First-principles data

We ran DFT (PBEsol) on CGeSi2 (P-4m2) (remark: doubtful: the cell and its end members may not have kept one structure) and found that its mixing energy relative to SiC and SiGe in the F-43m structure is 411.2 meV/atom.